1. (111) surface of silicon with one F atop every top-layer Si atom, etch step (*Si)3Si• + CHF3(g) → (*Si)3SiF + CHF2(g) (the dangling bond taking F from CHF3), surface area of 1.15 nm² per cell: r2SCAN+rVV10 silicon-fluorine distance in the transition-state geometry, for the bond that forms 1.92 angstrom, fluorine-carbon distance in the transition-state geometry, for the bond that breaks 1.74 angstrom, lower bound on the imaginary frequency of the transition state 603 cm-1
2. α-cristobalite SiO2(101) with 4.9 single silanols per nm², etch step (*CH2)(*O)2SiF + HF(g) → (*O)2SiF2 + *CH3 (HF breaking the Si-C back bond; CH2 in place of one of the site's O neighbours), 1.63 nm² cell: r2SCAN+rVV10 silicon-fluorine distance in the transition-state geometry, for the bond that forms 1.87 angstrom, carbon-hydrogen distance in the transition-state geometry, for the bond that forms 1.28 angstrom, fluorine-hydrogen distance in the transition-state geometry, for the bond that breaks 1.25 angstrom, silicon-carbon distance in the transition-state geometry, for the bond that breaks 2.06 angstrom, lower bound on the imaginary frequency of the transition state 732 cm-1